First-principles data

Within TASK, Si substituting for C close to the interface between SiO2 and 4H-SiC(11-20) (site coordinated to 4 Si in the 4H-SiC layer, at a distance of 3.7 Å from interface 2) (remark: one site in one model; includes a wider rearrangement of the stack; not converged with the cell's size; its depth differs with its charge; the same calculation in HSE06 missed its lab check) is found to have a Hubbard U of the defect level, U_eff, with q = +3 as the middle charge state of 0.04 eV, a Hubbard U of the defect level, U_eff, with q = +2 as the middle charge state of 1.17 eV and a Hubbard U of the defect level, U_eff, with q = +1 as the middle charge state of -0.88 eV.
Within DD-PBE0, interstitial O2 in amorphous In-Zn-O (In:Zn = 1:2) (at a site beside a void where it rests at charge 0 as a triplet O2 molecule, with O bonded to In at 2.52 Å, In at 2.55 Å, and O bonded to Zn at 2.49 Å) (remark: a learned potential made the glass; not checked against measurements, and a related check on crystals missed; one site in one model; includes a lasting rearrangement of the glass) is found to have an effective electron correlation energy (U) of 0.07 eV.
Within TASK, V_N near the Si3N4/Al0.25Ga0.75N interface on the polar faces of Al0.25Ga0.75N (interface 2, Al0.25Ga0.75N (000-1) (N face)/amorphous Si3N4, d = 5.3 Å into the Si3N4, site bonded to 3 Si atoms) (remark: one site in one model; includes a wider rearrangement of the stack; not converged with the cell's size; the same calculation in HSE06 missed its lab check) is found to have a Hubbard U of the defect level, U_eff, with q = +2 as the middle charge state of -0.33 eV.
Within HSE06, an interstitial O2 molecule in amorphous InGaZnO4 (cooled at 270 K/ps) (at a site beside a void where it rests at charge 0 as a triplet O2 molecule, with O bonded to In at 2.60 Å, and O bonded to Zn at 2.37 Å) (remark: a learned potential made the glass; not checked against measurements, and a related check on crystals missed; one site in one model) is found to have an effective electron correlation energy (U) of 0.47 eV.
molecular O2 trapped interstitially in an amorphous In/Ga/Zn oxide, In:Ga:Zn = 5:1:6 (cavity-adjacent site, triplet η¹-O2 on Zn when q = 0, r(Zn–O) = 2.27 Å, terminal O not metal-coordinated) was studied in HSE06 (relaxed in HSE06) (remark: a learned potential made the glass; not checked against measurements, and a related check on crystals missed; one site in one model), where its effective electron correlation energy (U) equals 0.28 eV.
Within HSE06 (relaxed in HSE06), molecular O2 trapped interstitially in an amorphous In/Ga/Zn oxide, In:Ga:Zn = 1:1:4 (averaged over sites bordering voids) (remark: a learned potential made the glass; not checked against measurements, and a related check on crystals missed) is found to have an effective electron correlation energy (U) of 0.49 eV.
Within HSE06, V_O near the a-Al2O3/bixbyite-In2O3(001) interface (4.7 Å into the bixbyite In2O3 from interface 1, at a site bonded to 4 In) (remark: one site in one model; this method missed its lab check) is found to have a Hubbard U of the defect level, U_eff, with q = +1 as the middle charge state of 0.12 eV.
N on O's site in amorphous In-Zn oxide (In:Zn = 1:3) (at an O site originally bonded to Zn at 1.97 Å, Zn at 1.99 Å, Zn at 2.06 Å, In at 2.22 Å) was studied in DD-PBE0 (remark: a learned potential made the glass; not checked against measurements, and a related check on crystals missed; a single hole may be bound too weakly; one site in one model), where its effective electron correlation energy (U) equals -0.25 eV.